Computed values

We ran B3LYP-D4/C-PCM with no outer waters on aqueous [Ga(NH3)5(H2O)]³⁺ (octahedral, singlet) and found that its shortest bond length from Ga to ammonia is 2.071 Å, its longest bond length from Ga to ammonia is 2.084 Å and its d(Ga–OH2) is 2.152 Å.